CuF7Li4 [F-43m]; DFT (r2SCAN); spin polarisation of a current along its best direction 0.0 %; largest altermagnetic splitting 0.00 eV; mean altermagnetic splitting 0.000 eV
Na2O2Pd [Immm]; r2SCAN+rVV10; calculated band gap 1.59 eV
Na3Ni10O20 [P-1]; r2SCAN+rVV10; shear modulus 37 GPa; Young's modulus 93 GPa
Cs2CrP2 [P-1]; HSE06+D3; density 4.05 g/cm³
Al2AsO6Tl [P312]; DFT (r2SCAN); density 5.14 g/cm³; energy above competing phases 71 meV/atom; cohesive energy 5.14 eV/atom
Mg3Ru2 [P4132]; DFT (r2SCAN); energy of formation -0.14 eV/atom
As2BaHgMg [Pnma]; r2SCAN+rVV10; density 6.44 g/cm³; energy above competing phases 50 meV/atom; cohesive energy 3.01 eV/atom
IrScSi2 [Pnma]; DFT (r2SCAN); energy of formation -0.94 eV/atom
I6K2SnSr [P2/m]; DFT (r2SCAN); volume 53.8 Å³/atom
MgBe2(PO4)2 [P-4]; hybrid DFT (HSE06); calculated band gap 7.78 eV
CuLi3Mg2Se4 [I-42m]; hybrid DFT (HSE06); calculated least direct gap 2.86 eV; density 3.60 g/cm³
CuMnCrO4 [P2/m]; r2SCAN+U; net moment 0.86 μB/atom